Calculated properties

Task: estimate the GLLB-SC result for Sb2SSeTe [R3m] (under biaxial strain of +1.5% in the (0001) plane, other dimensions fixed) (remark: doubtful).
Answer: harmonic mean of the directional hole effective masses 0.243 m_0

Task: estimate the r2SCAN+rVV10 result for PbCdSeTe [P3m1].
Answer: harmonic mean of the directional hole effective masses 0.523 m_0

Q: What does PBEsol give for PbMgSeTe [R3m]?
A: The harmonic mean of the directional hole effective masses is 0.274 m_0.

Task: estimate the r²SCAN result for K4CdP2 [R-3m] (ε = +1.6% along [11-20], all other strain components zero) (remark: doubtful).
Answer: harmonic mean of the directional hole effective masses 2.316 m_0

Q: What does PBEsol give for Sr3P4 [Fdd2] (remark: doubtful)?
A: The harmonic mean of the directional hole effective masses is 1.058 m_0.

Q: What does rSCAN give for Mg2CdZn3O6 [P3m1] (biaxially strained by +2% in the (11-20) plane)?
A: The harmonic mean of the directional hole effective masses is 1.196 m_0.

Q: What does PBE give for TlSe-type thallium indium ditelluride (+4.5% [100]/[001] shear strain)?
A: The harmonic mean of the directional hole effective masses is 0.436 m_0, the E_strain is 2.306 meV atom⁻¹ and the tangential stress is 0.476 GPa.

Task: estimate the r2SCAN+rVV10 result for KBiSn2O6 [Pmm2] (remark: doubtful).
Answer: harmonic mean of the directional hole effective masses 1.408 m_0

Q: What does PBEsol give for Pd3Nb2Se8 [Pbam] (+1% biaxial strain in the (001) plane) (remark: doubtful)?
A: The harmonic mean of the directional hole effective masses is 0.935 m_0.

Q: What does PBE give for Ba2TiSnO6 [P4/mmm] (ε = +2.4% along [001], all other strain components zero) (remark: doubtful)?
A: The harmonic mean of the directional hole effective masses is 1.181 m_0.

Task: estimate the r²SCAN result for AgBiF4 [Cmmm] (remark: doubtful).
Answer: harmonic mean of the directional hole effective masses 4.158 m_0

Task: estimate the GFN1-xTB (tight binding) result for beta-silicon nitride.
Answer: harmonic mean of the directional hole effective masses 1.674 m_0

Q: What does r²SCAN give for PbAl2HfO6 [P4/mmm] (under an applied pressure of 2 GPa) (remark: doubtful)?
A: The harmonic mean of the directional hole effective masses is 0.473 m_0.

Task: estimate the PBEsol result for K2PdCl4 [P4/mmm] (+3.6% biaxial strain in the (100) plane) (remark: doubtful).
Answer: harmonic mean of the directional hole effective masses 5.672 m_0

Q: What does AM05 give for a two-dimensional crystal of VReS4 (isotropic in-plane strain of -1%)?
A: The harmonic mean of the directional hole effective masses is 1.528 m_0, the E_strain is 2.886 meV atom⁻¹ and the average in-plane stress (tensile positive) is -1.733 N/m.

Task: estimate the LDA result for Sn3S2Se4 [Cm].
Answer: harmonic mean of the directional hole effective masses 1.077 m_0

Q: What does PBEsol give for Pb6SeTe5 [P2/m] (+3% [100]/[001] shear strain)?
A: The harmonic mean of the directional hole effective masses is 0.099 m_0, the E_strain is 4.212 meV atom⁻¹ and the tangential stress is 1.411 GPa.

Task: estimate the r²SCAN result for Al3PAs2 [P3m1].
Answer: harmonic mean of the directional hole effective masses 0.300 m_0

Task: estimate the r²SCAN result for In4AlGaN6 [Cm].
Answer: harmonic mean of the directional hole effective masses 0.276 m_0

Q: What does optB86b-vdW give for GeCTe4 [Cc]?
A: The harmonic mean of the directional hole effective masses is 0.321 m_0.

Task: estimate the LDA result for MoSSe [P-6m2] (under uniaxial strain of -1% in the [11-20] direction).
Answer: harmonic mean of the directional hole effective masses 0.836 m_0, E_strain 1.239 meV atom⁻¹ and tension-positive uniaxial stress -2.134 GPa

Task: estimate the rVV10 result for InScAl2N4 [P3m1] (biaxially strained by +1% in the (10-10) plane).
Answer: harmonic mean of the directional hole effective masses 0.788 m_0, E_strain 2.254 meV atom⁻¹ and average in-plane stress (tensile positive) 2.749 GPa

Task: estimate the optB88-vdW result for Te3MoO12 [R-3] (biaxially strained by -0.5% in the (0001) plane) (remark: doubtful).
Answer: harmonic mean of the directional hole effective masses 2.072 m_0

Q: What does r²SCAN give for Zn2GeSiN4 [P21] (remark: doubtful)?
A: The harmonic mean of the directional hole effective masses is 0.847 m_0.

Q: What does LDA give for Ge2SSe [P21/m] (+3% [100]/[010] shear strain)?
A: The harmonic mean of the directional hole effective masses is 0.426 m_0, the E_strain is 3.077 meV atom⁻¹ and the tangential stress is 1.612 GPa.

Task: estimate the PBE+D3(BJ)+U result for 6H-zinc sulfide (biaxially strained by -3% in the (0001) plane).
Answer: harmonic mean of the directional hole effective masses 0.465 m_0
In experiments on unstrained ZnS (wurtzite, P63mc), the hole mass is 0.6 m_e.

Task: estimate the r2SCAN+rVV10 result for wurtzite cadmium telluride [P63mc] (biaxially strained by +1% in the (0001) plane).
Answer: harmonic mean of the directional hole effective masses 0.212 m_0
In experiments on unstrained CdTe (F-43m), the hole mass is 0.63 m_e.

Task: estimate the GLLB-SC result for In3BP4 [P-43m] (under an applied pressure of 1 GPa).
Answer: harmonic mean of the directional hole effective masses 0.499 m_0

Task: estimate the PBEsol result for HfZr2O6 [I4/mmm] (remark: doubtful).
Answer: harmonic mean of the directional hole effective masses 0.707 m_0

Task: estimate the GLLB-SC result for InGa5N6 [Cm] (under uniaxial strain of +1% in the [100] direction).
Answer: harmonic mean of the directional hole effective masses 0.468 m_0

Task: estimate the r²SCAN result for WMoS2Se2 [P-6m2].
Answer: harmonic mean of the directional hole effective masses 0.717 m_0

Task: estimate the rev-vdW-DF2 result for 2H-molybdenum ditelluride (under an applied pressure of 1 GPa).
Answer: harmonic mean of the directional hole effective masses 1.464 m_0